r²SCAN+rVV10 run on Rh(HF2)3 (space group R-3), (3-1-21) surface (remark: may be polar) finished: surface energy σ = 0.60 J m⁻²
r2SCAN meta-GGA run on Cs2Pt7 (space group #175), (0001) surface plane, alternative termination finished: surface energy σ = 0.58 J m⁻²
r²SCAN+rVV10 run on NbSiSb (space group #129), (001) surface plane finished: surface energy σ = 1.14 J m⁻²
r2SCAN meta-GGA run on BaRh2 (space group #194), (10-10) surface plane finished: surface energy σ = 0.81 J m⁻²
r²SCAN+rVV10 run on lanthanum dihydride (space group #186), (0001) surface plane finished: surface energy σ = 0.63 J m⁻²
DFT (PBE) run on CePa3 (space group #221), (111) surface plane finished: surface energy σ = 1.45 J m⁻²
r2SCAN meta-GGA run on hexagonal tungsten carbide, (0001) surface plane finished: surface energy σ = 4.65 J m⁻²; vs experiment: WC (P-6m2): mean surface energy 2.8 J/m²
r2SCAN meta-GGA run on ThCu2P2 (space group #164), (01-13) surface plane finished: surface energy σ = 0.80 J m⁻²